Computed values

formula	space group	theory	formation energy [eV/atom]
Ta₂NbIn₂Se₆	R32, rhombohedral	GGA-PBEsol	-0.75
ordered In₀.₅Ga₀.₅As	Cmmm, orthorhombic	GGA-PBEsol	-0.17